HSE06 run on Zr3TiBi2P2 (P3m1, no. 156) finished: average DOS within approximately ±0.2 eV of the Fermi level = 0.223 states/eV per atom
optB86b-vdW run on Ni6SiGa (P4/mmm, no. 123) finished: formation energy = -0.39 eV/atom
PBEsol run on Fe3Si (Fm-3m, no. 225), -1.6% uniaxial deformation along [001] (remark: without LO-TO splitting) finished: highest optical phonon frequency at Γ = 354 cm^-1
PBEsol run on AgAu3C4N4S4 (Pm, no. 6) finished: electron effective mass m* = 0.79 mₑ
r2SCAN run on AlGa3Te4 (Pm-3m, no. 221) finished: calculated electronic band gap = 0.00 eV
HISS run on TiNbVBi (I4/mmm) finished: wavenumber of the lowest-lying optical phonon at the Brillouin zone centre (negative if imaginary) = 70.12 cm^-1
r2SCAN run on M'-type LuTaO4 finished: G_H = 75.88 GPa, Hill-averaged Young's modulus = 194.5 GPa, frequency of the highest optical mode at Γ in the computed cell = 822.7 cm^-1, polycrystalline Poisson's ratio ν (Hill average) = 0.281, polycrystalline longitudinal elastic wave velocity v_l = 5.068 km/s, transverse wave speed c_T in a polycrystalline solid = 2.794 km/s
HSE06 run on Cd3HgS2Te2 (R3m, no. 160) finished: formation energy = -0.55 eV/atom
LDA run on Ba2IrPtO6 (Fm-3m, no. 225) (remark: not the ground state) finished: average DOS within approximately ±0.2 eV of the Fermi level = 0.889 states/eV per atom, spin polarisation in the vicinity of the Fermi level = -27.61 %, maximum local spin moment = 0.831 μ_B
mBEEF run on SrPb3S4 (R-3m, no. 166), -1% uniaxial deformation along [1-100] finished: calculated electronic band gap = 1.45 eV
HSE06 run on NiRh4Al5 (P4/m, no. 83) (remark: doubtful: it includes the strain energy of another functional's geometry) finished: formation energy = -1.21 eV/atom
r2SCAN+D3(BJ) run on WRh (Pmma, no. 51) finished: average DOS within approximately ±0.2 eV of the Fermi level = 0.709 states/eV per atom, mean Fermi speed = 5.246 10⁵ m/s
PBEsol run on AgPtNiZn (I-4m2, no. 119), using the MgPtNiZn cell parameters finished: magnetization M = 0.00 μB per atom
LDA run on Ga2AlSb3 (Pmm2, no. 25) (remark: doubtful: it includes the strain energy of another functional's geometry) finished: formation energy = -0.13 eV/atom
rVV10 run on MoSeTe (Pm, no. 6) finished: volume = 24.3 Å³/atom
MACE-MPA-0 (machine-learned potential) run on MgHfO3 (Cmcm, no. 63) finished: volume = 11.3 Å³/atom
r2SCAN run on HgZnSi2Bi4 (I-4) finished: wavenumber of the lowest-lying optical phonon at the Brillouin zone centre (negative if imaginary) = 14.90 cm^-1
mBEEF run on MgCd5S4TeSe (Cm, no. 8) (remark: doubtful) finished: directional harmonic mean hole mass ⟨1/m_h*⟩⁻¹ = 0.484 mₑ
HSE06+D3(BJ) run on ThSe2Cl2 (C2/m, no. 12) finished: wavenumber of the lowest-lying optical phonon at the Brillouin zone centre (negative if imaginary) = 37.14 cm^-1
HSE06 run on Sr2Mg2HfScAu4 (C222) finished: calculated electronic band gap = 0.00 eV
v2-sregTM run on CaNi4O8 (R-3m, no. 166), -1% uniaxial deformation along [0001] finished: average DOS within approximately ±0.4 eV of the Fermi level = 0.427 states/eV per atom, spin polarisation in the vicinity of the Fermi level = 26.37 %, maximum local spin moment = 1.536 μ_B
PBEsol run on Ti3MoC2N2 (Cmmm, no. 65) finished: average DOS within approximately ±0.2 eV of the Fermi level = 0.341 states/eV per atom, G_H = 210.9 GPa, Hill-averaged Young's modulus = 514.9 GPa, polycrystalline Poisson's ratio ν (Hill average) = 0.221, polycrystalline longitudinal elastic wave velocity v_l = 9.683 km/s, transverse wave speed c_T in a polycrystalline solid = 5.796 km/s
LDA (VWN) run on Hf2Ta3VC6 (P3m1, no. 156) finished: average DOS within approximately ±0.4 eV of the Fermi level = 0.318 states/eV per atom
HSE06 run on Hf3C2N (P-3m1) (remark: without LO-TO splitting) finished: highest optical phonon frequency at Γ = 674 cm^-1